Calculated properties

| compound | case | method | remark | average Bader charge of the cations in cation plane 1 [e] | average Bader charge of the cations in cation plane 2 [e] | average Bader charge of the cations in cation plane 3 [e] | average Bader charge of the cations in cation plane 4 [e] | average Bader charge of the cations in cation plane 5 [e] | average Bader charge of the cations in cation plane 6 [e] |
|---|---|---|---|---|---|---|---|---|---|
| shorted metal-ferroelectric-metal structure of Pca2_1 Hf0.5Zr0.5O2(001) with Mo(110) as top and bottom electrodes | 8 cation planes thick, ordered alloy, bcc Mo strained to fit the film, abrupt single-domain model, polarization counted from cubic fluorite, with 1/2 H added for each outermost cation at its top interface, polarized away from the top interface, planes counted from the interface that the polarization points away from | r²SCAN+rVV10 | not checked against measurements | 2.49 | 2.67 | 2.67 | 2.67 | 2.67 | 2.67 |